Computed values

Crystal, Symmetry, Case, Functional, Remark, Result
one oxygen atom introduced into the amorphous Ni₅₀Ta₅₀ structure, -, "in one cell, at the highest saddle of the easiest endless path, with nearby atoms Ni 1.88, Ta 2.05, Ta 2.07, Ta 2.15, Ta 2.59 Å away, without zero-point energy", PBEsol on rescaled r²SCAN geometries, not checked against measurements; for H in metallic glasses such barriers are mostly above the measured ones; a learned potential made the glass, "activation energy of permeability (per atom, from triplet-state O₂ gas) -1.87 eV; Ea for diffusion 1.98 eV"
V_O + N near the interface of a-HfO₂ on a-SiO₂, -, 2.7 Å into the amorphous HfO2 from interface 1, r2SCAN, one site in one model; shallow levels aren't counted; the passivant doesn't stay bonded at the defect; the defect moves or rebonds away from this site; includes a wider rearrangement of the stack; a more oxidized form may be more stable, lowest-formation-energy charge state with the Fermi level at the valence band edge of amorphous HfO₂ 5 e; q at EF = E_CBM of amorphous HfO₂ -1 e
"WSi₂(112) surface reaction WCl₆* → WCl₅* + Cl* (tetragonal structure, Si-terminated slab, 14.5 at./nm² of preadsorbed Si)", -, 1.24 nm² cell, harmonic transition-state theory on RPBE//rev-vdW-DF2, the layer rearranges into a lower form than its reference; the search may have missed a lower arrangement of the layer, log10 of the fraction of gas-phase collisions with the surface that lead to reaction at 300 °C 0.0
rutile-phase TiO₂ doped substitutionally with 1 Zn in place of Ti and interstitially with 2 H per 16 formula units, -, "lowest arrangement found, stress-free, space group P1, the ideal rutile cell's axes a ≤ b, single domain at 0 K and fixed strain", PBEsol, "the same calculation in r2SCAN+rVV10 missed its lab check; the rutile cell can't hold a distortion that may lower it; functionals disagree on whether it's polar; seems to include a switch that may be irreversible; the cell is polar, so this may be a frozen ferroelectric's response; undoped rutile TiO2 comes out much too soft", "effective dielectric constant along the c axis over a ±1 MV/cm field range 263; dielectric polarization induced by a c-axis bias of 1 MV/cm of the stiffer polarity 20.01 μC/cm²; energy storage density at 1 MV/cm in the stiffer direction along the c axis 8.64 J/cm³; field-induced polarisation along c at 1 MV/cm, softer sense 26.43 μC/cm²; ESD at 1 MV/cm (along c, softer polarity) 8.68 J/cm³"
"amorphous mixed oxide of indium, gallium and zinc in the atomic proportions 2:3:1", -, "Ga atom (bonded to 5 O at 1.87 to 2.11 Å), defect-free, quenched sample 6", HSE06 on r²SCAN geometries, such values missed their lab check; a learned potential made the glass, ⁷¹Ga NMR quadrupolar coupling parameter C_Q -14.2 MHz
wurtzite GaN, "P6₃mc, No. 186", "Al–Be defect pair (Al_Ga–Beᵢ), charge +2, Cs symmetry, local vibrational mode: the 5th highest of 10 found about its light atoms, in a phonon gap", r2SCAN, "its lab check passed, but had no case like this; further local modes may be missing", harmonic vibrational frequency 520 cm^-1
fourth transition state in the aqueous cleavage of the Si-N bond of Si(NH2)F2-N(SiH3)2 (a cluster model of silicon nitride) by F⁻ with NH4⁺, -, "3 further explicit waters, etchant at 1 mol/L, its parts already together, associative path; at this point: H transfer", B3LYP-D4/C-PCM, -, Si–N_LG distance (LG: leaving group) 1.908 Å; magnitude of the imaginary frequency ν‡ 1114 cm^-1
single Zr atom adsorbed on Ir(100), -, -, r²SCAN+rVV10, this method missed its lab check on barriers, adatom migration barrier for hopping in the most favourable direction 1.077 eV; surface exchange barrier 1.705 eV
"Al(111) surface, no adsorbates or surface termination groups", -, "reaction W(CO)5* → W(CO)4* + CO* (further dissociation; following W(CO)6 → W(CO)5* + CO*; the grafted W is bonded to three Al of the surface), 1.10 nm² cell", r²SCAN+rVV10, -, zero-point energy difference between transition state and initial state -0.05 eV; ZPE correction to the reaction energy -0.03 eV
P on C's site near the interface of SiO2 on 4H-SiC(11-20), -, 2.1 Å into the 4H-SiC from interface 1, HSE06, one site in one model; shallow levels aren't counted, thermodynamically stable charge state with EF at the 4H-SiC valence band maximum 1 e; most stable charge state when EF lies at the CBM of 4H-SiC -1 e
H₂O* → OH* + H* on Mo(321) precovered with 9.0 CO/nm², -, 1.11 nm² cell, optB88-vdW//rev-vdW-DF2, "the same calculation in rev-vdW-DF2 missed its lab check on clean surfaces' barriers; the layer has a lower arrangement that the search missed; the layer rearranges into a higher form than its reference, and a lower one may exist; the search may have missed a lower arrangement of the layer; any barrier to entering the layer is left out", ETS − E(gas-phase reactant) -0.11 eV
O vacancy holding one H in amorphous In-Sn oxide (In:Sn = 5:1), -, "charge +1, with H bonded to In at 1.88 Å, Sn at 1.98 Å, and 2.46 Å from the nearest O", r2SCAN, a learned potential made the glass; this method's wavenumbers just missed their lab check, ω_max of H (harmonic) 1406 cm^-1; Bader charge of H -0.48 e
"indium gallium oxide (amorphous, 3 In per 1 Ga)", -, "O atom (bonded to 3 In at 2.13 to 2.22 Å), defect-free, quenched sample 8", r2SCAN, such values missed their lab check; a learned potential made the glass, ¹⁷O quadrupole coupling constant (C_Q) 3.02 MHz; quadrupolar asymmetry parameter ηQ 0.59
wurtzite AlN, "P6₃mc, No. 186", "Al-on-N antisite defect (AlN), net spin 1 μB at charge +3 and 0 μB at charge +2, in a metastable form at charge +2", HSE06, one charge is never the lowest (negative U); such values missed their lab check, emission FWHM at 0 K for electron capture in charge state +3 0.52 eV; PL band width W(0 K) for hole capture by the +2 state 0.52 eV
Ru(101̄0) (clean surface), -, "ordered monolayer of the thiol C8H18S (R-SH → RS* + ½ H2, R = octyl), 4.36 molecules per nm², 1 per cell", rev-vdW-DF2, not checked against measurements, "ΔE_rxn per molecule (vs uncoated surface + gas, negative if favourable) -3.00 eV; area-normalized reaction energy with respect to the uncoated substrate and the vapor (negative values favorable) -13.1 eV/nm²; bare-surface work function Φ0 5.10 eV"
(101̄4) facet of MnCl₂, -, "reaction Mn* + 2 Cl* + 2 H2(g) → Mn vacancy + MnH2(g) + 2 HCl(g) at a top Mn atom (originally bonded to 5 Cl), 1.58 nm² cell", HSE06-D3(BJ)//r²SCAN+rVV10, r2SCAN+rVV10 missed its lab check on which materials etch, "overall reaction energy, normalised to the number of atoms removed 6.48 eV"